Calculated properties

cubic ZrCo₄Pt (F-43m) | DFT (r2SCAN) | avg. Bader charge (Zr) 1.67 e | avg. Bader charge (Co) -0.14 e | avg. Bader charge (Pt) -1.10 e
cubic Dy₅Mg₂₄ (I-43m) | DFT (r2SCAN) | avg. Bader charge (Dy) 0.84 e
KNiIO6 (P312) | DFT (r2SCAN) | avg. Bader charge (K) 0.90 e | avg. Bader charge (Ni) 1.57 e | avg. Bader charge (I) 3.58 e | avg. Bader charge (O) -1.01 e
SrAg2V4O12 (P4/nbm) | DFT (r2SCAN) | avg. Bader charge (Ag) 0.81 e | avg. Bader charge (Sr) 1.70 e | avg. Bader charge (V) 2.25 e | avg. Bader charge (O) -1.03 e
cubic Ca₁₂Be₁₇O₂₉ (F-43m) | DFT (r2SCAN) | avg. Bader charge (Ca) 1.59 e | avg. Bader charge (Be) 1.75 e | avg. Bader charge (O) -1.68 e
tetragonal Nb₄MoSn₂Si (I4/mcm) | DFT (r2SCAN) | avg. Bader charge (Nb) 0.72 e | avg. Bader charge (Mo) 0.00 e | avg. Bader charge (Sn) -0.87 e | avg. Bader charge (Si) -1.13 e
orthorhombic La₃Fe₂Pd₂Ge₄ (Immm) | DFT (r2SCAN) | avg. Bader charge (La) 1.58 e | avg. Bader charge (Fe) 0.15 e | avg. Bader charge (Pd) -0.90 e | avg. Bader charge (Ge) -0.80 e
orthorhombic YCoAl₄ (Cmcm) | DFT (r2SCAN) | avg. Bader charge (Y) 1.53 e | avg. Bader charge (Co) -3.94 e | avg. Bader charge (Al) 0.60 e
orthorhombic Tl₂AgNbS₄ (Fddd) | r2SCAN+rVV10 | avg. Bader charge (Tl) 0.65 e | avg. Bader charge (Ag) 0.34 e | avg. Bader charge (Nb) 1.85 e | avg. Bader charge (S) -0.87 e
orthorhombic SrZrO₃ (Imma) | DFT (r2SCAN) | avg. Bader charge (Sr) 1.62 e | avg. Bader charge (Zr) 2.65 e | avg. Bader charge (O) -1.42 e
monoclinic LiLu₂IrO₆ (P2₁/c) | DFT (r2SCAN) | avg. Bader charge (Li) 0.90 e | avg. Bader charge (Lu) 2.22 e | avg. Bader charge (Ir) 1.95 e | avg. Bader charge (O) -1.22 e
monoclinic CsRb₂LuTe₃ (C2/m) | r2SCAN+rVV10 | avg. Bader charge (Cs) 0.77 e | avg. Bader charge (Rb) 0.80 e | avg. Bader charge (Lu) 1.72 e | avg. Bader charge (Te) -1.36 e
Pu(TeO3)2 (P21/c) | r2SCAN+U | avg. Bader charge (Pu) 2.63 e | avg. Bader charge (Te) 2.39 e | avg. Bader charge (O) -1.23 e
orthorhombic Au₅Ga (Cmmm) | DFT (r2SCAN) | avg. Bader charge (Au) -0.15 e | avg. Bader charge (Ga) 0.74 e
MnCoAs2 (P-3m1) | DFT (r2SCAN) | avg. Bader charge (Mn) 0.91 e | avg. Bader charge (Co) 0.14 e | avg. Bader charge (As) -0.52 e
tetragonal SnSbO₄ (I4₁md) | DFT (r2SCAN) | avg. Bader charge (Sn) 2.53 e | avg. Bader charge (Sb) 2.56 e | avg. Bader charge (O) -1.27 e